HSE06 predicts that a-As44S56 (at.%) (remark: a learned potential made the glass) has a computed gap without tail states of 2.61 eV.
HSE06 predicts that a-Si9As31Sb17Te43 (at.%) (remark: a learned potential made the glass) has a computed gap without tail states of 1.45 eV.
HSE06 gives a-Ge17As11Sb20Se52 (at.%) (remark: a learned potential made the glass) a computed gap without tail states of 1.86 eV.
HSE06 gives a-As26Se55.5S18.5 (at.%) (remark: a learned potential made the glass) a computed gap without tail states of 2.25 eV.
r²SCAN+D3 predicts that a-As48Sb11.5Se40.5 (at.%) (remark: a learned potential made the glass) has a computed gap without tail states of 1.48 eV.
r²SCAN+D3 gives a-Ge15As22Se63 (at.%) (remark: a learned potential made the glass) a computed gap without tail states of 1.81 eV.
r²SCAN+D3 gives a-Ga6Sb17Se64.7S12.3 (at.%) (remark: a learned potential made the glass) a computed gap without tail states of 1.11 eV.
HSE06 predicts that a-Ge5Si18Te26.9Se50 (at.%) (remark: a learned potential made the glass) has a computed gap without tail states of 2.07 eV.
HSE06 gives amorphous As9Si6S85 (remark: a learned potential made the glass) a computed gap without tail states of 3.18 eV.
HSE06 predicts that a-Si5As10Te45Se40 (at.%) (remark: a learned potential made the glass) has a computed gap without tail states of 1.61 eV.
HSE06 predicts that a-Ge20Sb19Te61 (at.%) (remark: a learned potential made the glass) has a computed gap without tail states of 1.28 eV.
r²SCAN+D3 gives a-Ge33Se56.3S10.7 (at.%) (remark: a learned potential made the glass) a computed gap without tail states of 1.73 eV.
HSE06 predicts that a-Si8Sb9Te63.1Se19.9 (at.%) (remark: a learned potential made the glass) has a computed gap without tail states of 1.40 eV.
r²SCAN+D3 gives a-Te80Si20 (remark: a learned potential made the glass) a computed gap without tail states of 1.11 eV.
HSE06 gives a-Ge22Si11Se67 (at.%) (remark: a learned potential made the glass) a computed gap without tail states of 2.39 eV.
HSE06 gives a-Ga11.5As24Te64.5 (at.%) (remark: a learned potential made the glass) a computed gap without tail states of 1.43 eV.
HSE06 predicts that amorphous Ge25Si8Se67 (remark: a learned potential made the glass) has a computed gap without tail states of 2.42 eV.
HSE06 predicts that a-As19Te52.6Se28.4 (at.%) (remark: a learned potential made the glass) has a computed gap without tail states of 1.47 eV.
r²SCAN+D3 predicts that amorphous As24Sb23Ge11.5Se41.5 (remark: a learned potential made the glass) has a computed gap without tail states of 1.38 eV.
HSE06 predicts that a-Ga12Ge23Sb24Se41 (at.%) (remark: a learned potential made the glass) has a computed gap without tail states of 1.49 eV.
HSE06 predicts that a-Ga6Si17Te77 (at.%) (remark: a learned potential made the glass) has a computed gap without tail states of 1.42 eV.
HSE06 predicts that amorphous Ge33.5Se66.5 (remark: a learned potential made the glass) has a computed gap without tail states of 2.17 eV.
HSE06 gives amorphous Ga15Ge7Si6Te43.9Se28.1 (remark: a learned potential made the glass) a computed gap without tail states of 1.56 eV.
HSE06 gives a-Si8As7Te8.5Se76.5 (at.%) (remark: a learned potential made the glass) a computed gap without tail states of 2.17 eV.